With PBE0-D3(BJ)//ωB97X-D3(BJ), we obtain for the gas-phase reaction RuO4 + SiH(OSiH3)3 → RuO2(OSi(OSiH3)3)(OH) (second reactant: a molecular model of a hydride; surface modeled: silica) (remark: not checked against measurements) a reaction enthalpy at 298 K of -345.0 kJ/mol.
Calculations on Pd5SnP [P4/mmm] (r2SCAN-relaxed structure) with DFT (PBEsol) yield a mean Fermi velocity of 5.91 ×10⁵ m/s.
With r²SCAN+rVV10, we obtain for S site substituted by O2 in free-standing 2D 1T-HfS2 (remark: a shallow level, mostly set by the cell's size; depends on the cell's size; one charge is never the lowest in HSE06 (negative U); such values missed their lab check) a transition level above valence band (-1/-2) of 0.62 eV, a transition level below conduction band (-1/-2) of 1.00 eV and a transition level relative to the vacuum level (-1/-2) of -6.09 eV.
Calculations on lithium at an interstitial site in monoclinic HfO2 [P21/c] (charge 0, spin 1/2, about C1 symmetry, nucleus: Hf with 7 O at 2.05 to 2.26 Å and 1 Li at 2.43 Å, with the most spin) with r²SCAN on HSE06 geometries (remark: this charge is never the stable one) yield a net spin on the atom (in its Voronoi cell) of 0.274 electrons.
With r²SCAN+rVV10, we obtain for the reaction Si-O + NH3 → Si-NH2 + H-O of one molecule with one Si-O bond in organosilicate glass (SiCOH) with CH2 as a quarter of its bridges (modelled as Si32C16O48H32) (at one 1.62 Å bond picked as typical, with the attacked Si bonded to 4 O, and the leaving O to 2 Si at an angle of 144° to the bond) (remark: this method missed its lab check on reaction energies; the glass is a bond-switching model) a reaction energy (from the free gas and the empty glass, negative if favourable) of 1.12 eV.
Calculations on Al_Si at a single Shockley stacking fault (1SSF) of type (4,2) on (0001) in SiC [P63mc] (6H, Zhdanov sequence towards the Si face, q = -1) with HSE06 on r²SCAN geometries (remark: not checked against measurements) yield a segregation energy (on the site nearest the fault plane, negative if bound, from the side of the polar fault on which the guest's energy is lower) of 0.004 eV and a segregation energy (on the lowest site near the fault, negative if bound, from the side of the polar fault on which the guest's energy is lower) of -0.045 eV.
With HSE06 hybrid DFT, we obtain for fluorine at an interstitial site in quartz (SiO2) [P3221] (most favourable atomic arrangement for each defect charge) (remark: it may have changed its form; not checked against measurements) a change in formation energy at -2% biaxial strain in the (001) plane (charge -1, Fermi level at the valence band top) of 204 meV.
Calculations on pseudomorphic Ag/Nb(110) with rev-vdW-DF2 (remark: the same calculation in r2SCAN+rVV10 missed its lab check on wetting) yield an energy per atom to add monolayer 1 from the unstrained bulk metal (negative if it wets) of -0.39 eV, an energy per atom to add monolayer 2 from the unstrained bulk metal of -0.07 eV, an energy per atom to add monolayer 3 from the unstrained bulk metal of 0.05 eV, a change in surface energy from the first monolayer, against the bulk metal of -0.82 J/m², a binding energy per atom of the first monolayer against free atoms (positive if bound) of 3.16 eV and an energy per atom to bury the first monolayer under the substrate's top layer of 1.14 eV.
Calculations on a 3-atom W cluster on bare bixbyite In2O3(111) (best structure found, including reacted configurations) with r²SCAN+rVV10 (remark: this method missed its lab check; may include a change of the surface itself; it reacts with the surface, and a lower structure may well be missing) yield a binding energy per atom against isolated adatoms (positive if bound) of -0.15 eV, an energy per atom relative to the bulk metal of 1.62 eV and a binding energy per atom against free atoms (positive if bound) of 6.73 eV.
With optB88-vdW//rev-vdW-DF2, we obtain for the reaction CHC* → C2* + H* on Si-terminated ZrSi2(021) (axes c < a < b) (remark: not checked against measurements) a reaction energy (each species adsorbed separately) of -0.07 eV.
Calculations on TaAs [I41md] with PBEsol on rescaled r²SCAN geometries yield a bulk density of states at the Fermi level of 0.0327 states/(eV atom).
Calculations on SiH2F2/Mo(321) with RPBE//rev-vdW-DF2 (remark: the same calculation in rev-vdW-DF2 missed its lab check; some starts fell apart, so it may be short-lived) yield an adsorption energy (negative if bound) of -1.35 eV and a formation energy (against HF(g), SiH4(g) and H2(g)) of -3.57 eV.
Calculations on a Si dangling bond (backed by three O) near the interface of SiO2 on Si(001) (model 3) (3.6 Å into the amorphous SiO2 from interface 2, total charge 0, reaction: Si-H + HF → Si-F + H2) with HISS (remark: one path at one site in one model; more than one step, with one saddle converged; not checked against measurements) yield a forward barrier of 1.87 eV and a reverse barrier of 2.77 eV.
Calculations on a free-standing (101) slab of tetragonal (P42/nmc) Hf0.5Zr0.5O2 with 5 cation layers (indexed on a 3.6 × 3.6 × 5.2 Å cell, Hf and Zr in alternate planes, with 1 × (3 O replaced by 2 N) on each face per 45 Å² cell) with r²SCAN+rVV10 (remark: not checked against measurements; it may have no barrier to the lower form; only metastable) yield a spacing between cation layers 1 and 2 (counted from the face with the higher vacuum level) of 2.934 Å, a spacing between cation layers 2 and 3 (counted from the face with the higher vacuum level) of 2.999 Å, a spacing between cation layers 3 and 4 (counted from the face with the higher vacuum level) of 2.979 Å and a spacing between cation layers 4 and 5 (counted from the face with the higher vacuum level) of 2.917 Å.
With r²SCAN+rVV10, we obtain for tris(acetylacetonato)ruthenium adsorbed on a-Ta2O5 with an OH site density of 4.7 sites/nm² (in-plane cell area 1.27 nm²) (remark: not checked against measurements; crowded by its periodic images; one patch of a glass that a learned potential made; the slab has a lower form) a molecular adsorption energy (negative if bound) of -1.92 eV.
Calculations on polar o-HfO2 with 3.12% of the cations replaced by Mg and 1.56% of the O sites left vacant as compensation ((001)-oriented film at -2% epitaxial strain, biaxial, one Hf31MgO63 special quasirandom structure, uniform switching through the t-phase) with r2SCAN meta-GGA (remark: not checked against measurements) yield a switching barrier of 71.5 meV per formula unit, an energy of the reversed state relative to the start, with the dopants left in place of 11.5 meV per formula unit and a spontaneous polarization (half the charge switched along c) of 54.6 μC/cm².
Calculations on boundary diffusion of O in hcp Ru along the (11-22)[1-100] symmetric tilt boundary with RPBE (remark: the same calculation in r2SCAN missed its lab check) yield an energy of the substitutional O above the most stable state of O there of 0.31 eV and an energy of the interstitial O above the most stable state of O there of 0.00 eV.
Calculations on missing O atom near the interface of amorphous SiO2 with amorphous InGaZnO4 (2.2 Å into the amorphous InGaZnO4 from interface 2, total charge +2, reaction: H in the O vacancy + H on a nearby anion → the vacancy + H2) with HSE06 hybrid DFT (remark: one path at one site in one model; the reactants have a lower arrangement; not checked against measurements) yield a forward barrier of 1.13 eV and a reaction energy (final less initial state) of 1.03 eV.
With rev-vdW-DF2, we obtain for a parallel bilayer of H-WTe2 on H-MoTe2 in AbA BcB stacking (sites lettered from the bottom, anions in capitals, strained to a common lattice) (remark: not checked against measurements; sensitive to the choice of valence shells) an interlayer spacing between the facing atomic planes of 3.457 Å.
Calculations on a lattice vacancy in C [Fd-3m] (total magnetic moment 1 μB for q = +1 and 0 μB for q = 0) with HISS (remark: the spin is unsure; may be a broken-symmetry spin state) yield a mass-weighted displacement ΔQ between the charge states (+1/0) of 0.29 amu^½ Å and a largest displacement of an atom between the charge states (+1/0) of 0.03 Å.
Calculations on the band of the Zr-O stretch of OH bonded to Zr (3 modes per cell) on ZrO2(-111) (monoclinic, hydroxylated, terminal OH 2.3/nm², bridging OH 2.3/nm², H2O 2.3/nm²) (1.3 nm² per periodic cell) with rev-vdW-DF2 yield a mean length of the stretching bonds of 2.124 Å.
With ωB97M-V//ωB97X-D3(BJ), we obtain for the gas-phase dissociative electron attachment e⁻ + Ti(CH2SiMe3)Cl3 → TiCl3⁻ + CH2SiMe3 (remark: not checked against measurements) a thermochemical threshold energy at 0 K of 0.09 eV.
With r2SCAN meta-GGA, we obtain for an O atom (of a hydroxyl; neighbours Ga at 1.95 Å (which has 4 O), In at 2.24 Å (6 O), In at 2.57 Å (5 O); H at 0.969 Å; 0.97 Å from the defect) at interstitial H (charge +1; as a hydroxyl; nearest metals Ga at 2.5 Å, In at 2.6 Å, In at 2.8 Å, Zn at 2.8 Å and Ga at 2.8 Å) in amorphous-phase InGaZnO4 (remark: such values missed their lab check; a learned potential made the glass) a quadrupole coupling C_Q of ¹⁷O of -5.74 MHz and a field-gradient asymmetry η of 0.66.
With ωB97X-D3(BJ), we obtain for gaseous TeO2Cl2⁻ (doublet, anion of: dichlorodioxotellurium) a O-Te-O angle of 106 degrees.
With r2SCAN meta-GGA, we obtain for a Zn atom (bonded to 5 O; 2.69 Å from the defect) at an O vacancy (charge 0; the missing O was bonded to 3 In and 1 Zn; nearest metals In at 1.9 Å, In at 2.0 Å, In at 2.4 Å, Zn at 2.7 Å and Ga at 3.6 Å) in amorphous In-Ga-Zn oxide (In:Ga:Zn = 4:1:1) (remark: not checked against measurements; a learned potential made the glass; it may ionize in a larger cell; with the core hole its sign may differ) an initial-state Zn 1s binding-energy shift (relative to its element's mean in the defect-free film) of -0.21 eV and an initial-state Zn 1s binding-energy shift (relative to the same atom without the defect) of 0.19 eV.
With a collision-limit estimate on CCSD(T)//PBE0-D3(BJ), we obtain for the gas-phase reaction HfBr → Hf + Br (remark: not checked against measurements; spin-orbit coupling is treated only roughly) a log10 of an upper bound on the high-pressure rate constant in s⁻¹ (200 °C) of -29.9, a log10 of an upper bound on the high-pressure rate constant in s⁻¹ (300 °C) of -22.1 and a log10 of an upper bound on the high-pressure rate constant in s⁻¹ (400 °C) of -16.7.
Calculations on an additional O atom in a-Ti35Si22N43 (not ZPE-corrected, lowest-energy site of one cell, surrounding Ti atoms at 1.94, 1.98, 2.05 and 2.39 Å) with RPBE on rescaled r²SCAN geometries (remark: not checked against measurements; a learned potential made the glass) yield a solution energy at the most stable site (per atom, from triplet O2 gas) of -3.24 eV.
Calculations on MoHCp adsorbed on Si-terminated hexagonal MoSi2(10-11) with rev-vdW-DF2 yield a net Bader charge on the adsorbate of 0.21 e, a work function change on adsorption (one adsorbate per 1.07 nm²) of -0.75 eV and a highest harmonic wavenumber of the adsorbate of 3163 cm-1.
With RPBE on rescaled r²SCAN geometries, we obtain for a free-standing 1.13 nm thick (110) film of CuAl2 [I4/mcm] (11 atomic layers, both faces Al-terminated and cut 0.77 Å above the next Cu layer) (remark: not checked against measurements) an excess energy over the bulk crystal (0 K, surplus atoms referred to Cu metal) of 0.131 eV/atom and an excess energy per nominal surface area (0 K, surplus atoms referred to Cu metal) of 0.79 J/m².
Calculations on the formation of RhCl(PF3)* and PF3* from RhCl(PF3)2* on rhodium (111) precovered with C2H5 at an areal density of 5.1 × 10¹⁴ cm⁻² (slab cell with a surface area of 1.57 nm²) with optB88-vdW//rev-vdW-DF2 (remark: the same calculation in rev-vdW-DF2 missed its lab check on clean surfaces' barriers) yield an activation barrier from the adsorbed reactant of 0.24 eV, an energy of the transition state relative to the gas-phase reactant of -1.70 eV and an energy of the transition state less that on the clean surface, both relative to the gas of 1.57 eV.
With rev-vdW-DF2, we obtain for Mo_2 supported on hydroxylated α-Al2O3 (0001) with 15.3 bridging OH/nm² (not reacted with the substrate) (remark: the same calculation in r2SCAN+rVV10 missed its lab check; the flat form isn't level) an energy of the heaped or upright form less the flat-lying form of -0.20 eV.
Calculations on an O atom (bonded to 3 In; 2.70 Å from the defect) at an O vacancy (charge 0; the missing O was bonded to 3 In and 1 Zn; nearest metals In at 1.7 Å, Zn at 1.8 Å, In at 2.2 Å, In at 3.0 Å and In at 3.3 Å) in a-InZnO (In:Zn = 2:1) with r2SCAN meta-GGA (remark: not checked against measurements; a learned potential made the glass; it may ionize in a larger cell; with the core hole its sign may differ) yield an initial-state O 1s binding-energy shift (relative to its element's mean in the defect-free film) of 0.06 eV and an initial-state O 1s binding-energy shift (relative to the same atom without the defect) of 0.26 eV.